Simulation summary

otherwise H-passivated Si(110) surface, reaction AsH2C(CH3)3(g) → AsHC(CH3)3* + H* (dissociative adsorption) at two top atoms that surface each other across a trough (bare Si and bare Si), 1.25 nm² slab cell by r²SCAN+rVV10 (remark: the saddle covers only part of the step) → As-Si distance at the transition state (a bond that the reaction forms) 2.83 Å, H-Si distance at the transition state (a bond that the reaction forms) 3.17 Å, As-H distance at the transition state (a bond that the reaction breaks) 1.51 Å, lower bound on the transition state's imaginary frequency 45 cm-1